Computed values

r2SCAN on r2SCAN+rVV10 geometries gives a freestanding rutile-type TiO2 (P42/mnm) nanosheet with (101) faces and a thickness of 4 cation layers (clean surface) (remark: not checked against measurements; these methods wrongly put other TiO2 phases below rutile) an energy relative to the bulk rutile (P42/mnm) phase of 473.0 meV per cation.